First-principles data

Calculations on a neutral molybdenum vacancy in TaMoS3Se (P3m1) (24-atom supercell) with LDA yield an electronic DOS in a window of about ±0.4 eV centered on the Fermi energy of 0.631 states/eV per atom.

With PBE+D3(BJ), we obtain for a neutral selenium vacancy (next to 3 Ta) in tantalum tungsten selenide (TaWSe4) (P-6m2) (24-atom supercell) a mean outward NN displacement Δr around the defect of -0.109 Å and a maximum host-atom displacement of 0.138 Å.

With r2SCAN+D3(BJ)-ATM, we obtain for the (010) surface of Ti-Mo-Al compound TiMoAl6 (C2/m) (3.8 Å slab) (remark: doubtful: it includes the strain energy of another functional's geometry) a surface formation energy of 2.20 J m-2.

With GGA-PBEsol, we obtain for the (11-20) surface of Si2CGe (R3m) (6.7 Å film) a surface formation energy of 0.74 J m-2.

Calculations on MgCd3O4 (P3m1) with AM05 (remark: doubtful: the gap is so narrow that the bands may be inverted) yield an average electron effective mass of 0.08 m_e.

Calculations on Hf7ZrC4N4 (Fmm2) with GGA-PBEsol yield an electronic DOS in a window of about ±0.4 eV centered on the Fermi energy of 0.200 states/eV per atom.

With AM05, we obtain for the (10-10) surface of YRe2 (P63/mmc) (4.7 Å film) a vacuum work function of 2.40 eV.

With HSE06@PBE, we obtain for a two-dimensional (2D) nanosheet of In4TeSe2S (Cm) (1L) a theoretical bandgap of 2.00 eV.

With GGA-PBEsol, we obtain for CuAu-ordered AgInSe2 (P-4m2) a lattice parameter along the a axis of 4.211 Å and a c of 6.147 Å.

Calculations on the (110) surface of Ru-Co-Pt-Ni compound RuCoPtNi (P4mm) (3.7 Å slab) with r²SCAN yield an electronic DOS in a window of about ±0.2 eV centered on the Fermi energy of 1.230 states/eV per atom, a spin polarization around the Fermi energy of -12.99 % and a maximum spin magnetic moment on a single atom of 2.103 μB.

Calculations on SnGeO4 (Immm) with GGA-PBE yield a theoretical bandgap of 0.72 eV.

Calculations on the (001) surface of cubic PdSe2 (12.5 Å slab) with GGA-PBE yield a surface formation energy of 0.21 J m-2.

Calculations on the (110) surface of NaC (I41/acd) (9.5 Å film) with AM05 (remark: doubtful: it includes the strain energy of another functional's geometry) yield a surface formation energy of 0.46 J m-2.

With GGA-PBEsol, we obtain for a neutral interstitial copper atom in hafnium zirconium oxide (HfZr3O8) (I-42m) (24-atom supercell) a total spin moment per cell of 0.999 μB and a maximum spin magnetic moment on a single atom of 0.263 μB.

With HSE06@PBE, we obtain for a two-dimensional (2D) nanosheet of Sn2SiGeS8 an E_vac − E_VBM of 7.01 eV.

With GGA-PBEsol, we obtain for the (001) surface of zirconium titanium nitride (ZrTi4N5) (Immm) (22.7 Å slab) an electronic DOS in a window of about ±0.2 eV centered on the Fermi energy of 0.435 states/eV per atom.

Calculations on the (11-20) surface of indium aluminum oxide (InAlO3) (R3c) (7.7 Å slab) with revPBE+D3(BJ) yield an electron affinity of 4.34 eV.

Calculations on the Co-Al compound CoAl7 (P2/m) with PET-OMat-S (machine-learned potential) yield a softest optical mode frequency at q = 0 (negative if unstable) of -46.20 cm⁻¹.

Calculations on the (11-20) surface of HfZrCN (R3m) (9.7 Å film) with GGA-PBE yield a vacuum work function of 3.15 eV.

Calculations on WMoN2 (Imm2) with GGA-PBE yield a mean atomic volume of 10.3 Å³/atom.

With GGA-PBEsol, we obtain for GeSi9 (R3m) a lattice parameter along the a axis of 3.858 Å and a c of 47.22 Å.

With LAK, we obtain for the (100) surface of LiCuO2 (C2/m) (12.5 Å film) an electron affinity of 5.69 eV.

With GGA-PBEsol, we obtain for the (0001) surface of TaGeSi (P3212) (8.9 Å slab) a vacuum work function of 4.34 eV.

With LDA, we obtain for the (110) surface of Co-Al compound CoAl3 (P4/mmm) (5.8 Å slab) a theoretical bandgap of 0.00 eV.